{"compound": "m-zirconia", "system": "pair made of Hf incorporated on the Zr sublattice and Hf incorporated on the Zr sublattice", "method": "DFT (r2SCAN)", "pairing energy for Hf_Zr^{0} + Hf_Zr^{0} ⇌ (Hf_Zr–Hf_Zr)^{0} (energy released on pairing) [eV]": 0.00}
{"compound": "alpha-quartz silica", "space_group": "#154", "system": "pair made of a Si monovacancy and a Li interstitial defect", "method": "DFT (r2SCAN)", "remark": "the atom fills the vacancy; v_Si–Li_i(-3) may not be converged; v_Si(-4) may not be converged", "pairing energy for V_Si^{4-} + Li_i^{+} ⇌ (V_Si–Li_i)^{3-} (energy released on pairing) [eV]": 5.87}
{"compound": "hexagonal lanthanum oxide", "system": "pair made of Si incorporated on the La sublattice and a H interstitial defect", "method": "hybrid DFT (HSE06)", "pairing energy for Fermi level at the host's own trapped hole's level (energy released on pairing) [eV]": 0.77, "pairing energy for Fermi energy at mid-gap (energy released on pairing) [eV]": 0.77, "pairing energy for Fermi energy at the conduction band edge (energy released on pairing) [eV]": 0.20, "pairing energy for neutral defects (energy released on pairing) [eV]": 3.38}
{"compound": "m-hafnium oxide", "system": "pair made of La incorporated on the Hf sublattice and Si incorporated on the Hf sublattice", "method": "PBE0", "remark": "some electrons of La_Hf–Si_Hf(-3) may be the host's own; some electrons of Si_Hf(-2) may be the host's own", "pairing energy for La_Hf^{-} + Si_Hf^{2-} ⇌ (La_Hf–Si_Hf)^{3-} (energy released on pairing) [eV]": 0.03}